Computed values

| Compound | Symmetry | Method | Result |
|---|---|---|---|
| triclinic C<sub>32</sub>H<sub>28</sub>Cl<sub>2</sub>CuN<sub>4</sub> | P-1 | r2SCAN+rVV10 | site moments (Cu) 0.59 μB; site moments (Cl) 0.10 μB |
| Mo2EuTlO8 | Pbcn | r2SCAN | site moments (Eu) 5.94 μB |
| tetragonal Tl<sub>2</sub>HgVCl<sub>6</sub> | I4/m | r2SCAN+U+rVV10 | site moments (V) 2.46 μB |
| triclinic Li<sub>2</sub>MnNpO<sub>6</sub> | P1 | r2SCAN+U | site moments (Mn) 3.29 μB; site moments (Np) 0.21 μB |
| Tl3Pu2HfSe6 | C2/m | r2SCAN+rVV10 | site moments (Pu) 5.06 μB; site moments (Hf) 0.10 μB |
| cubic MnPdCuGa | F-43m | r2SCAN | site moments (Mn) 3.98 μB; site moments (Pd) 0.13 μB; site moments (Cu) 0.04 μB; site moments (Ga) -0.05 μB |
| tetragonal FeNi<sub>6</sub>Pd | P4/mmm | r2SCAN | site moments (Fe) 3.12 μB; site moments (Pd) 0.19 μB |
| tetragonal Cs<sub>4</sub>K<sub>2</sub>CuSi<sub>2</sub>O<sub>8</sub> | P4<sub>2</sub>/mnm | r2SCAN | site moments (Cu) 0.61 μB |
| Tl2VI4Cl2 | C2/m | r2SCAN+U+rVV10 | site moments (V) 1.05 μB; site moments (Cl) -0.06 μB |
| Na3Ce2Cl8 | C2/m | r2SCAN+U | site moments (Ce) 1.41 μB |
| monoclinic MnCoSi<sub>2</sub> | P2<sub>1</sub> | r2SCAN | site moments (Mn) 1.79 μB; site moments (Co) 0.45 μB |
| monoclinic CsNp<sub>2</sub>F<sub>8</sub> | C2/m | r2SCAN | site moments (Np) 3.07 μB |
| Co3Rh3Pt2 | Pmmm | r2SCAN | site moments (Pt) 0.32 μB |
| rhombohedral U<sub>2</sub>SeS<sub>3</sub> | R-3m | r2SCAN+rVV10 | site moments (Se) -0.09 μB; site moments (S) -0.08 μB |
| cubic HfFe<sub>4</sub>Ir | F-43m | r2SCAN | site moments (Hf) -0.36 μB; site moments (Fe) 2.69 μB; site moments (Ir) 0.81 μB |
| trigonal NaCuAlF<sub>6</sub> | P-31c | r2SCAN | site moments (Cu) 0.79 μB |
| trigonal K<sub>3</sub>Li<sub>2</sub>CuF<sub>9</sub> | P-3m1 | r2SCAN | site moments (Cu) 1.04 μB |
| cubic Fe<sub>22</sub>ZnC<sub>6</sub> | Fm-3m | r2SCAN | site moments (Zn) -0.10 μB; site moments (C) -0.20 μB |
| triclinic Fr<sub>8</sub>CmO<sub>6</sub> | P-1 | r2SCAN+rVV10 | site moments (Cm) 5.60 μB |
| LaZr2Zn9 | R-3m | r2SCAN | site moments (La) 0.08 μB; site moments (Zr) 0.60 μB |
| triclinic CsNiCr<sub>2</sub>O<sub>8</sub> | P-1 | r2SCAN+U | site moments (Ni) 1.05 μB; site moments (Cr) 0.06 μB |
| hexagonal CeMgAg | P-62m | r2SCAN | site moments (Ce) 1.13 μB |
| TlSrCeCl6 | P-31c | r2SCAN+U | site moments (Ce) 0.99 μB |
| Th6Mn23 | Fm-3m | r2SCAN | site moments (Th) -0.17 μB |
| TiCo4Sn | F-43m | r2SCAN | site moments (Ti) -0.74 μB; site moments (Co) 1.81 μB; site moments (Sn) 0.05 μB |
| cubic Fr<sub>2</sub>MnFe(CN)<sub>6</sub> | Fm-3m | r2SCAN | site moments (Mn) 4.23 μB; site moments (Fe) 0.06 μB |
| MnNi5Sb | P4/mmm | r2SCAN | site moments (Mn) 3.60 μB; site moments (Sb) -0.04 μB |
| rhombohedral Rb<sub>2</sub>Mg<sub>3</sub>HgF<sub>12</sub> | R-3m | r2SCAN | site moments (Hg) 0.54 μB |
| hexagonal Co<sub>5</sub>Al | P-62m | r2SCAN | site moments (Al) -0.08 μB |
| CeS2Cl5 | P1 | r2SCAN+rVV10 | site moments (Ce) 0.99 μB |
| tetragonal Ba<sub>2</sub>Sc<sub>2</sub>Sb<sub>2</sub>S | I4/mmm | r2SCAN+rVV10 | site moments (Ba) 0.05 μB; site moments (Sc) 0.19 μB |
| triclinic Co<sub>5</sub>Ni<sub>2</sub>Rh<sub>2</sub> | P-1 | r2SCAN | site moments (Ni) 0.82 μB; site moments (Rh) 0.81 μB |